First-principles data

r2SCAN predicts that trigonal Li2P2Th (space group P-3m1) has a net moment of 0.00 μB per atom.

r²SCANh predicts that trigonal H3Li2Na (space group P-3m1) has a net moment of 0.00 μB per atom.

r2SCAN predicts that hexagonal BaPbZn (space group P63/mmc) has a net moment of 0.00 μB per atom.

PBE gives hexagonal LuNiP (space group P-6m2) a net moment of 0.00 μB per atom.

r2SCAN gives tetragonal AlGeTc (space group I4mm) a net moment of 0.00 μB per atom.

r2SCAN gives wolframite-type O4ScTa a net moment of 0.00 μB per atom.

r²SCAN+rVV10 predicts that tetragonal KLiPo (space group P4/nmm) has a net moment of 0.00 μB per atom.

r2SCAN gives tetragonal Al5BMg2Pt2 (space group P4/mbm) a net moment of 0.00 μB per atom.